{"compound": "LuZrGa4", "space_group": "#44", "method": "DFT (r2SCAN)", "density [g/cm³]": 8.33, "cohesive energy [eV/atom]": 4.19, "states at Fermi level [per eV per atom]": 0.355}
{"compound": "TiFe40Zn7", "space_group": "#111", "method": "DFT (r2SCAN)", "density [g/cm³]": 7.87, "energy above competing phases [meV/atom]": 30, "cohesive energy [eV/atom]": 4.19, "states at Fermi level [per eV per atom]": 0.48}
{"compound": "NaGaH3", "space_group": "#14", "method": "DFT (r2SCAN)", "density [g/cm³]": 2.39, "energy above competing phases [meV/atom]": 2, "cohesive energy [eV/atom]": 2.37}
{"compound": "Hf10Ga3Pb2C6", "space_group": "#187", "method": "DFT (r2SCAN)", "density [g/cm³]": 11.77, "energy above competing phases [meV/atom]": 29, "cohesive energy [eV/atom]": 6.70, "states at Fermi level [per eV per atom]": 0.29}